* InGaZnO4 in a low-density amorphous state at 5.53 g/cm³, O atom (bonded to 2 In and 2 Zn; 3.98 Å from the defect) at an O vacancy holding one H (charge -1; as H on metal; the missing O was bonded to 3 In and 1 Ga; nearest metals Ga at 2.0 Å, In at 2.2 Å, In at 2.3 Å, In at 2.7 Å and In at 3.0 Å): HSE06 on r²SCAN geometries (remark: such values missed their lab check; a learned potential made the glass; metals trap two of the electrons, and in HSE06 such forms are almost never as stable as charge +1) C_Q(¹⁷O) -3.71 MHz
* methylated amorphous SiO2 as a model for SiOCH, with 2.8 Si–CH3 nm⁻² and 1.4 OH nm⁻², reaction O-H* + SiH2(NEt2)2 → O-SiH(NEt2)2* + H2 (SiH2(NEt2)2 = bis(diethylamino)silane), in-plane cell area 1.45 nm²: optB88-vdW//r²SCAN+rVV10 (remark: not checked against measurements; one patch of a glass that a learned potential made; the slab may have a lower form) energy of the adsorbed products relative to the separated reactants -2.17 eV, ΔE_rxn (separated reactants → separated products) -2.07 eV, energy cost of desorbing the volatile by-product 0.10 eV
* amorphous HfO2 surface with an OH density of 6.7 nm⁻², H2 adsorbed on a full inhibitor layer of trimethoxy(propyl)silane (bound by Si(nPr)(OMe)3 + H* → SiC5H13O2* + CH4O; 2.5 per nm²), in-plane cell area 1.19 nm²: transition-state theory on HSE06-D3(BJ)//r²SCAN+rVV10 (remark: r2SCAN+rVV10 missed its lab check on layers' densities and losses; one patch of a glass that a learned potential made; the reference surface relaxed to a lower form) log10 k_des (k_des in s⁻¹) for desorption of the intact molecule at 150 °C 11.9, log10 k_des (k_des in s⁻¹) for desorption of the intact molecule at 250 °C 11.9, log10 k_des (k_des in s⁻¹) for desorption of the intact molecule at 350 °C 11.8, log10 k_des (k_des in s⁻¹) for desorption of the intact molecule at 450 °C 11.8
* RuCp2 adsorbed on Si(111), with one CH3 on each top Si atom, adsorbed as the whole molecule, 0.87 per square nanometre: r²SCAN+rVV10 (remark: not checked against measurements) E_ads (negative for stable adsorption) -0.39 eV
* reaction Ru(tmm)(CO)3* → Ru(tmm)(CO)2* + CO* on Ru(0001) precovered with 7.5 NH per nm², 1.59 nm² cell, tmm: trimethylenemethane: harmonic transition-state theory on optB88-vdW//rev-vdW-DF2 (remark: the same calculation in rev-vdW-DF2 missed its lab check on clean surfaces' barriers; the barrier may be too high, as the path starts above the reactants' lowest state; an earlier saddle may be higher; may be too fast, as any rise to the separated fragments isn't counted) log10 k_fwd (s⁻¹) at 200 °C 8.2, log10 k_fwd (s⁻¹) at 300 °C 9.2, log10 k_fwd (s⁻¹) at 400 °C 9.9, log10 γ (reaction probability per gas-phase collision with the surface, no blocking by the layer, 300 °C) 0.0
* O_i in a-Ga2O3, at a site where it relaxes in charge state 0 to a peroxide ion, with O–Ga bonds of 1.97 and 1.98 Å on one O and 1.94 and 1.95 Å on the other: DD-PBE0 (remark: a learned potential made the glass; not checked against measurements, and a related check on crystals missed; a single hole may be bound too weakly; one site in one model) E_CBM - E(0/-) 1.77 eV, E_CBM - E(-/2-) 2.40 eV, acceptor ionization energy (0/-) 3.11 eV, E(-/2-) - E_VBM 2.48 eV
* amorphous Si3N4 with 4.3 NH2 and 4.3 NH per nm², surface Si atom (bonded to 3 N, and to O of the adsorbate; 2.3 Å below the adsorbate-free surface's top heavy atom) beside reacted RuCpEt(CO)2 (inserted into a surface Si-N bond), coverage 0.86 per nm²: r²SCAN on r²SCAN+rVV10 geometries (remark: one small patch, and a learned potential made the glass; the surface is metastable, as it has a lower form; other products may be lower) net Bader charge of the silicon atom in the ground state 3.10 e, net Bader charge of the core-ionized silicon atom, core-hole charge included 3.13 e
* bare Mo(110), reaction Ta(NMe2)5 → TaC8H23N4* + C2H6N* + H* (in which further bonds part too; Ta(NMe2)5 = pentakis(dimethylamido)tantalum), 1.12 nm² cell, gas at 10 Pa: transition-state theory on r²SCAN+rVV10 (remark: this method missed its lab check on sticking probabilities; a lower path may exist; other bonds change too; the adsorbed molecule has a nearly broken bond) Arrhenius activation energy at 250 °C, relative to the adsorbed state 0.14 eV, lg(A/s⁻¹) for the forward reaction of the adsorbed reactant, T = 250 °C 13.3, lg(k/s⁻¹) for the reaction starting from the adsorbed state, 250 °C 12.0